TiN/HfO2 (2.1 nm)/SiO2 (0.5 nm) gate stack with 1 N in the oxygen plane, 4 Hf in the contact plane and 2 vacancies in the second plane; drift-diffusion with the PBEsol/HSE06 barrier; threshold voltage Vth: -0.203 V; channel sheet charge density: 16.6 10¹²/cm²
Pd(100) surface at 350 K under an incident Pd flux of 0.05 ML/s; PBE; terrace diffusion barrier: 0.730 eV; activation energy for step descent: 0.856 eV
carbon in a 700 nm film of Ga21In15N36 with a doping density of 1×10^17 cm^-3; HSE06 with charge correction, band edges from PBE+U corrected to HSE06; trap level above the valence band edge: 0.7837 eV
Ga3 Sn1 Zr2 [Pmma]; r2SCAN; mass density: 7.41 g/cm3; E_compound − E_competing phases: 39 meV atom⁻¹; cohesive energy per atom: 4.40 eV/atom; N(EF): 0.32 per eV per atom
C6 Sr2 Th1(021) surface [P-1]; r²SCAN+rVV10; γ_surf: 0.75 J/m^2
O1 Te1 U1 [P4/nmm]; r2SCAN; mass density: 10.20 g/cm3; cohesive energy per atom: 5.93 eV/atom; N(EF): 0.23 per eV per atom; vs expt.: density 10.55 g/cm³ (tetragonal)
CsCl-type MgPd(210) surface [Pm-3m]; r2SCAN; γ_surf: 1.42 J/m^2
Bi1 Cd2 Ga1 O6 [R3]; r2SCAN; ΔEf: -1.37 eV/atom
Co1 Sb2 Y1 [C2/c], NSP calculation; r2SCAN; ΔEf: -0.46 eV/atom
BaLuCu4 [P6/mmm], (0001) surface; r2SCAN; γ_surf: 0.82 J/m^2
CdI2-type MgI2(0001) surface [P-3m1]; DD-RSH-CAM, with the vacuum from r²SCAN+rVV10; E_vac − E_VBM (DD-RSH-CAM, lowest-energy surface): 7.34 eV; EA (DD-RSH-CAM): 2.05 eV
YInF6 [Amm2]; r²SCAN+rVV10; mass density: 5.87 g/cm3; cohesive energy per atom: 5.18 eV/atom
Ba1 Pt1 Zn1(210) surface [Pnma]; r²SCAN+rVV10; γ_surf: 0.77 J/m^2
Cu6 Hg2 S9 Zn3 [I-4m2], element: Cu, temperature: 600, vacancies: 0; PET-MAD, by classical dynamics; universal-potential MD activation energy Q for copper diffusion in the ideal crystal: 0.39 eV
Ru: the Ru(0001) surface with 1 C and 3 O added, structure 670a8a; r2SCAN; energy relative to the starting structure: -0.52 eV
F–Si–O–Si–H dimers at −1% strain; Quantum ESPRESSO (PBE, equivalent core); ΔEB(O 1s): -0.55 eV; Si 2p chemical shift for the left atom: 2.10 eV
BP with Be impurities at 10^19.3 cm⁻³, grown at 1100 °C under conditions corresponding to 1 on a scale from anion-poor (0) to anion-rich (1); VASP (PBEsol); common logarithm of the number of holes per cubic centimeter: 19.30; acceptor binding energy: 0.0710 eV; log10 of the solid solubility limit in atoms/cm³: 18.76; supersaturation Δμ: 0.214 eV
Ba1 Pt5 Th4(010) surface [Cmcm]; r²SCAN+rVV10; γ_surf: 0.36 J/m^2
1T-VS2 [P-3m1]; PBE; mass density: 3.20 g/cm3; E_compound − E_competing phases: 15 meV atom⁻¹; cohesive energy per atom: 4.71 eV/atom; N(EF): 0.49 per eV per atom
Pr2O2Te [I4/mmm], Ca on Pr's site; r²SCAN, against HSE06's band edges (remark: 4f levels left out); donor level below the CBM: 2.41 eV
GaN (Cd knock-on, strain −2%); PBEsol with the dimer method; activation energy for return: 0.441 eV
Be1 Cd2 Te3 [Imm2]; r2SCAN; net magnetic moment μ: 0.00 μ_B/atom
GaN: GaN with 1 Al and 2 H added, and 1 Ga removed, in charge state +2, structure 515ce4; our DFT code (PBEsol); energy relative to the starting structure: 0.00 eV
c-BN with 10^19.2 cm⁻³ of Be incorporated during growth (1700 °C, anion share 1, 10^−3.5 bar hydrogen) and a subsequent anneal at 575 °C; VASP (PBEsol) (remark: hydrogen from H2 or its compound with the anion, whichever gives it the lower chemical potential; in holes, at the solubility limit); log10 of the doping limit per cubic centimeter: 19.92
Ga1 Pb2 Pt2 [P-3m1]; r2SCAN; net magnetic moment μ: 0.00 μ_B/atom
Cl3 Rb5 Te1 [R3m]; r²SCAN+rVV10; mass density: 3.28 g/cm3; E_compound − E_competing phases: 72 meV atom⁻¹; cohesive energy per atom: 3.03 eV/atom
Al1 O24 Rh5 V6 [C2/m]; LDA; average volume per atom: 11.4 Å3/atom
fluorite-type BaBr2 [Fm-3m]; r²SCAN+rVV10; mass density: 4.39 g/cm3; E_compound − E_competing phases: 23 meV atom⁻¹; cohesive energy per atom: 4.26 eV/atom; vs expt.: BaBr2 (Pnma): cohesive energy 3.97 eV per atom; BaBr2 (orthorhombic, Pnma): density 4.886 g/cm³
LaEr2S3F3 [P4/nmm]; r2SCAN (remark: 4f moments left out); net magnetic moment μ: 0.00 μ_B/atom
H1 Pt2 Sr2(001) surface [Pmmn]; r2SCAN; γ_surf: 0.50 J/m^2
I1 In1 O6 Zn1 [P321]; HSE06+D3; computed band gap Eg: 3.21 eV
Pr2ThAl4 [Immm], interstitial H; r2SCAN (remark: 4f moments left out); interstitial hydrogen binding energy: 0.93 eV; ΔV_rel(H_i): -0.1 Å3; Δμ_tot of the cell upon incorporation of a single H atom: -0.96 μ_B